r2SCAN+D3(BJ) predicts that BiNO2F6 in Cmmm (under an applied pressure of 6 GPa) has a volume of 11.8 Å³ per atom.
MEAM (force field) predicts that CoNi4 in Immm has a volume of 11.0 Å³ per atom.
HSE06 gives TiMo2 in Cmcm a volume of 15.5 Å³ per atom.
r²SCAN gives LiHf2N3 in P-3m1 a volume of 11.4 Å³ per atom.